Simulation summary

compound; space group; case; theory; remark; result
the reaction RuCl2(CO)2* → RuCl2(CO)* + CO* on Ru(0001) precovered with 5.9 Cl per nm²; -; 1.02 nm² cell; RPBE//rev-vdW-DF2; "the barrier may be too high, as the path starts above the reactants' lowest state; the saddle has no imaginary mode on a rigid slab; the barrier may be too low, as DFT didn't follow the whole path; an earlier saddle may be higher"; "activation barrier from the adsorbed reactant 1.38 eV; energy of the transition state less that on the clean surface, both relative to the gas 3.54 eV"
amorphous In-Ga-Zn-O (In:Ga:Zn = 2:3:1); -; O atom (bonded to 1 In and 2 Ga at 1.84 to 2.07 Å), defect-free, quenched sample 2; HSE06 on r²SCAN geometries; "such values missed their lab check; a learned potential made the glass"; quadrupole coupling C_Q of ¹⁷O 5.83 MHz
reaction Mo(N(CH3)2)* → Mo* + N(CH3)2* on Mo/N-terminated β-Mo2N(001); -; -; rev-vdW-DF2; this method missed its lab check; activation barrier from the adsorbed reactant 0.80 eV
gaseous LaBr3; -; name: lanthanum tribromide; binary-encounter-Bethe (BEB) theory on Hartree-Fock orbitals with an ωB97M-V threshold; "not checked against measurements; Hartree-Fock's electronic state may differ from DFT's"; "total electron-impact ionization cross section at 100 eV 15.9 Å²; total electron-impact ionization cross section at 200 eV 11.9 Å²; total electron-impact ionization cross section at 500 eV 6.65 Å²; total electron-impact ionization cross section at 1000 eV 3.95 Å²"
amorphous InGaZnO4 (cooled at 3 K/ps); -; "O vacancy (charge +1; the missing O was bonded to 1 In, 1 Ga and 1 Zn; nearest metals In at 1.8 Å, Ga at 2.2 Å, Zn at 2.2 Å, Zn at 2.8 Å and Ga at 3.0 Å)"; HSE06; "not checked against measurements; a learned potential made the glass; it may ionize in a larger cell"; energy relative to the mean of the two neighbouring charge states (positive if this form is never stable) 0.14 eV
SrAu3In3; Pmmn; r2SCAN structure, axes a < b < c; LAK + Boltzmann transport with a constant mean free path; not checked against measurements; "transverse orbital magnetoresistance Δρ/ρ (averaged over three axes, with field times mean free path at 100 T nm) 4.0 %; transverse orbital magnetoresistance Δρ/ρ (averaged over three axes, with field times mean free path at 1000 T nm) 76 %; longitudinal orbital magnetoresistance Δρ/ρ (averaged over three axes, with field times mean free path at 100 T nm) 2.6 %; longitudinal orbital magnetoresistance Δρ/ρ (averaged over three axes, with field times mean free path at 1000 T nm) 29 %"
the gas-phase reaction AlHMe2 + NH3 → AlMe2(NH2) + H2; -; -; CCSD(T)//PBE0-D3(BJ); "not checked against measurements; the barrier from the reactants' complex may be much higher"; activation enthalpy at 298 K (one step, from separated reactants) 5.3 kJ/mol
amorphous In-Ga-Zn-O (In:Ga:Zn = 1:3:6); -; "Ga atom (bonded to 4 O; 3.97 Å from the defect) at interstitial H (charge -1; as H on metal; nearest metals Zn at 1.6 Å, Zn at 1.7 Å, Ga at 2.3 Å, Zn at 2.8 Å and In at 3.1 Å)"; r2SCAN; "not checked against measurements; a learned potential made the glass; usually not the lowest form at this charge; without the cell's charged background, about 0.2 eV higher per unit of positive charge; with the core hole its sign may differ"; "initial-state Ga 1s binding-energy shift (relative to its element's mean in the defect-free film) -0.15 eV; initial-state Ga 1s binding-energy shift (relative to the same atom without the defect) -0.20 eV"
unpassivated, adsorbate-free Ge(001) surface, 2×1; -; reaction Ge2H6(g) → Ge2H5* + H* (dissociative adsorption) at neighbouring atoms of two dimers in one row (bare Ge and bare Ge), 2.56 nm² cell; transition-state theory on RPBE//r²SCAN+rVV10; r2SCAN+rVV10 missed its lab check on barriers; "log10 of the rate of crossing the barrier in s⁻¹ (from the gas at 1 Torr, per free site, 300 °C) -5.1; log10 of the rate of crossing the barrier in s⁻¹ (from the gas at 1 Torr, per free site, 400 °C) -4.2; log10 of the rate of crossing the barrier in s⁻¹ (from the gas at 1 Torr, per free site, 500 °C) -3.5"
gas-phase reaction TaCl4(NEtMe) → TaCl4 + NEtMe; -; -; PBE0-D3(BJ); not checked against measurements; "bond dissociation enthalpy at 298 K 298.7 kJ/mol; reaction entropy at 298 K and 1 bar 191 J/(mol K)"
wurtzite AlN; P63mc; Al on N's site, charge 0, spin 1, about C3v symmetry; r²SCAN on HSE06 geometries; -; "net spin on all the Al atoms 1.47 electrons; net spin on all the N atoms 0.53 electrons"
single copper adatom on Mo(110) whose surface layer is a quarter Ga; -; -; transition-state theory on RPBE with r²SCAN+rVV10's prefactor; "not checked against measurements; the added element's arrangement is assumed"; "rate per path of hopping in the easiest direction (25 °C) 62000 s⁻¹; rate per path of hopping in the easiest direction (100 °C) 1.8e+06 s⁻¹; rate per path of hopping in the easiest direction (250 °C) 8.6e+07 s⁻¹; rate per path of hopping in the easiest direction (400 °C) 7.3e+08 s⁻¹"
Cu/F/Cu sandwich with fcc (111) leads and an F coverage of 12 atoms/nm²; -; listed from the bottom up, close-packed rows parallel, the two leads aligned; r²SCAN + Landauer transport; "this method missed its lab check on sharp joins of pure metals; an idealized interface"; "specific resistance 7.28 fΩ m²; mean electron reflection probability 89.0 %; Landauer conductance per area 0.1223 ×10¹⁵ S/m²"
amorphous Al2O3 with 7.2 OH per nm²; -; "reaction O-H* + MoOF4 → O-MoOF3* + HF at a full inhibitor layer of (dimethylamino)trimethylsilane (bound by SiMe3(NMe2) + H* → SiC3H9* + C2H7N; 2.7 per nm²), 1.11 nm² cell"; rev-vdW-DF2//r²SCAN+rVV10; "not checked against measurements; one patch of a glass that a learned potential made; the slab has a lower form"; "transition-state energy (relative to the separated reactants) 0.46 eV; activation barrier (from the adsorbed state) 0.90 eV; shift of the transition-state energy by the inhibitor (inhibited less uninhibited surface, each at its best site) 1.49 eV; reaction energy (from the separated reactants to the adsorbed products) -0.05 eV; reaction energy (from the separated reactants to the separated products) 0.25 eV"
the Σ31 (651)[-111] symmetric tilt grain boundary in CsCl-type IrAl; -; -; r²SCAN + Landauer transport; "this method missed its lab check on pure metals' clean boundaries; may not be converged"; "specific resistance 6.47 fΩ m²; mean electron reflection probability 66.7 %; Landauer conductance per area 0.1032 ×10¹⁵ S/m²"
prereaction complex for the ligand exchange WO2Cl2(g) + AlH3(g) → WH(O)2Cl(g) + AlH2Cl(g); -; singlet; ωB97X-D3(BJ); -; "Al-Cl distance (bond that the reaction forms) 4.14 Å; Al-Cl Mayer bond order (bond that the reaction forms) 0.00"
pseudomorphic Ta on Rh(110); -; -; RPBE; the same calculation in r2SCAN+rVV10 missed its lab check on wetting; "energy per atom to add monolayer 1 from the unstrained bulk metal (negative if it wets) -0.39 eV; energy per atom to add monolayer 2 from the unstrained bulk metal 0.35 eV; energy per atom to add monolayer 3 from the unstrained bulk metal 0.17 eV; change in surface energy from the first monolayer, against the bulk metal -0.60 J/m²; binding energy per atom of the first monolayer against free atoms (positive if bound) 7.87 eV; energy per atom to bury the first monolayer under the substrate's top layer -1.06 eV"
amorphous In-Ga-Zn-O (In:Ga:Zn = 3:1:1); -; "O atom (neighbours Ga at 1.87 Å (which has 4 O), In at 2.20 Å (5 O), In at 2.26 Å (3 O), In at 2.43 Å (6 O); 3.08 Å from the defect) at an O vacancy (charge 0; the missing O was bonded to 2 In and 1 Zn; nearest metals In at 1.3 Å, In at 2.2 Å, Zn at 2.8 Å, Ga at 3.2 Å and In at 3.5 Å)"; LAK on r²SCAN geometries; "such values missed their lab check; a learned potential made the glass; includes a lasting rearrangement of the glass"; "quadrupole coupling C_Q of ¹⁷O -2.16 MHz; field-gradient asymmetry η 0.77"
otherwise uncovered silicon (001) surface with 2×1 periodicity; -; "reaction SiH2* → Si* + H2(g) (elimination from an adsorbed fragment; the group's H leaves with one of its own H atoms) bridging neighbouring atoms of two dimers in one row (Si and Si), 2.36 nm² cell"; transition-state theory on RPBE//r²SCAN+rVV10; "not checked against measurements; the reference surface relaxed to a lower form"; "log10 of the rate constant of crossing the barrier in s⁻¹ (400 °C) 0.3; log10 of the rate constant of crossing the barrier in s⁻¹ (600 °C) 3.4; log10 of the rate constant of crossing the barrier in s⁻¹ (800 °C) 5.3; log10 of the rate constant of crossing the barrier in s⁻¹ (1000 °C) 6.6"
monoclinic HfO2; P21/c; defect pair of a hafnium vacancy and a hydrogen interstitial defect, charge -1, at a 3-fold site of O, C1 symmetry, local vibrational mode: the 3rd highest of 3, shared by the defect's O and H; r2SCAN; "the structure may be metastable in r2SCAN; the structure changed as it relaxed"; "share of the mode's kinetic energy (on the defect's H) 0.50; share of the mode's kinetic energy (on the defect's O) 0.21; share of the mode's kinetic energy (on an O 1.47 Å from the defect's O) 0.18; share of the mode's kinetic energy (on an O 0.97 Å from the defect's H) 0.07"
isolated neutral Xe–Pb diatomic system; -; lowest electronic state found, relative to the separate atoms; scalar-relativistic PBE0; "not checked against measurements; lacks spin-orbit coupling, which matters here"; "interaction energy (1.2 Å apart) 169.6 eV; interaction energy (1.3 Å apart) 115.2 eV; interaction energy (1.4 Å apart) 79.65 eV; interaction energy (1.5 Å apart) 55.79 eV; interaction energy (1.6 Å apart) 39.41 eV; interaction energy (1.8 Å apart) 19.88 eV"
gaseous YH2⁻; -; singlet, anion of: yttrium dihydride; ωB97X-D3(BJ); -; "Hirshfeld charge on the Y atom -0.38 e; Hirshfeld charge on each H atom -0.31 e"
amorphous In-Zn oxide (In:Zn = 1:1); -; "In atom (neighbours O at 2.08, 2.15, 2.16, 2.20, 2.23 and 2.28 Å; nearest metal In at 3.18 Å; 4.67 Å from the defect) at an O vacancy (charge +1; the missing O was bonded to 1 In and 3 Zn; nearest metals In at 1.8 Å, Zn at 1.9 Å, Zn at 2.2 Å, Zn at 2.6 Å and Zn at 3.3 Å)"; r2SCAN; "not checked against measurements; a learned potential made the glass; it may ionize in a larger cell; this method's Ga and In couplings were 30 to 70% too small in two measured radicals; the isotropic part lacks core polarization; this form is never the stable one in HSE06"; "isotropic ¹¹⁵In hyperfine coupling 81.1 MHz; principal ¹¹⁵In hyperfine value (smallest in size) 76.8 MHz; principal ¹¹⁵In hyperfine value (middle in size) 77.8 MHz; principal ¹¹⁵In hyperfine value (largest in size) 88.7 MHz"
the gas-phase dissociation Si(O)Me2⁻ → SiMe2⁻ + O; -; -; ωB97M-V//ωB97X-D3(BJ); not checked against measurements; dissociation energy at 0 K 6.45 eV
Pca2_1 Hf0.5Zr0.5O2 (100) slab in vacuum (8 cation layers); -; polar axis c, Hf and Zr in alternate planes, in-plane lattice relaxed, with areas as cut, bare, faces named by its polarization as cut; r²SCAN+rVV10; "not checked against measurements; the film left that phase as it relaxed, and what it became depends on the search"; "mean cation Bader charge in cation layer 7 (counted from the polarization's positive face) 2.65 e; mean cation Bader charge in cation layer 8 (counted from the polarization's positive face) 2.61 e"
the gas-phase ion-pair formation e⁻ + MgEt(NH2) → MgEt⁺ + NH2⁻ + e⁻; -; -; B2GP-PLYP-D3(BJ)//ωB97X-D3(BJ); not checked against measurements; thermochemical threshold energy at 0 K 9.28 eV
hexagonal La2O3; P-3m1; defect pair of nitrogen at the oxygen position and an oxygen vacancy, in its lowest form at each charge; HSE06; "the supercell may bias an open shell's anisotropy; not checked against measurements"; "transition level above the valence band top at a hydrostatic volume change of -1.5% (0/-1) 4.367 eV; transition level above the valence band top at a hydrostatic volume change of +1.5% (0/-1) 4.283 eV; transition level above the valence band top at -2% biaxial strain in the (001) plane (0/-1) 4.277 eV; transition level above the valence band top at +2% biaxial strain in the (001) plane (0/-1) 4.256 eV; transition level above the valence band top at -1% strain under uniaxial stress along [100] in the most favourable orientation (0/-1) 4.290 eV; transition level above the valence band top at +1% strain under uniaxial stress along [100] in the most favourable orientation (0/-1) 4.309 eV"
loss of Br⁻ from PFBr2 on gas-phase electron attachment to leave neutral PFBr; -; -; ωB97M-V//ωB97X-D3(BJ); not checked against measurements; thermochemical threshold energy at 0 K -0.49 eV
gaseous CoH(CO)4⁺; -; doublet, cation of: tetracarbonylhydridocobalt; ωB97X-D3(BJ); -; zero-point energy 1.105 eV
peracetic acid (PAA) oxidation of the Si–Si bond of the Si model cluster SiH2(OH)–Si(SiH3)3 in aqueous solution; -; 3 further explicit waters, etchant at 1 mol/L, multistep oxidation; ωB97M-V/SMD//B3LYP-D4; this method missed its lab check; "Gibbs energy barrier at 25 °C (largest rise from the reactants or any minimum reached first) 77.7 kJ/mol; log10 of the Eyring rate per bond in s⁻¹ (25 °C, 1 mol/L of etchant) -0.8; log10 of the second-order Eyring rate constant per bond in L mol⁻¹ s⁻¹ (25 °C, dilute limit) -0.8"
the reaction MoO(OH)* → MoO* + OH* on Mo/Si-terminated tetragonal MoSi2(110); -; -; harmonic transition-state theory on optB88-vdW//rev-vdW-DF2; the same calculation in rev-vdW-DF2 missed its lab check on barriers; "log10 of the forward rate constant in s⁻¹ (200 °C) -5.2; log10 of the forward rate constant in s⁻¹ (300 °C) -2.1; log10 of the forward rate constant in s⁻¹ (400 °C) 0.1; log10 of the backward rate constant in s⁻¹ (300 °C, per site at unit coverages) 9.1"
amorphous SiO2 with 4.1×10¹⁴ OH/cm²; -; "(cyclopentadienyl)tris(dimethylamido)hafnium adsorbed on a full inhibitor layer of HCOOH (bound by HCOOH + OH* → CHO2* + H2O; 4.1 per nm²), 1.45 nm² cell"; HSE06-D3(BJ)//r²SCAN+rVV10; "not checked against measurements; one patch of a glass that a learned potential made; the slab has a lower form"; molecular adsorption energy (negative if bound) -0.69 eV